Compound & Case & Theory & Remark & Dissociation energy for loss of one atom as an isolated adatom [eV] \\
\hline
Rh_5 on Si(111) terminated with 1 ML CH$_3$, counted as one CH$_3$ per top Si atom & lowest form found, unreacted with the surface & GGA-PBEsol & the same calculation in r2SCAN+rVV10 missed its lab check; may include a change of the surface itself; an atom lies within the surface; includes the cost of raising sunken adatoms to the surface; rests on an intact structure that is metastable against reacting with the surface & 0.01 \\
5-atom aluminum cluster on the (111) surface of platinum & lowest form found, unreacted with the surface & r2SCAN+rVV10 & this method missed its lab check; a larger cell may hold a lower, longer shape; rests on an intact structure that is metastable against reacting with the surface; the program warned about an electronic state & -0.23 \\
Ag_3 on bare Ge(100)-p(2×2) featuring buckled surface dimers, no passivation & lowest form found, unreacted with the surface & r2SCAN+rVV10 & this method missed its lab check; may include a change of the surface itself; an atom lies within the surface & 0.37 \\
a 4-atom Cu cluster on bare α-MoO3(010) & lowest form found, unreacted with the surface & GGA-PBEsol & the same calculation in r2SCAN+rVV10 missed its lab check; may include a change of the surface itself; the program warned about an electronic state & 0.62 \\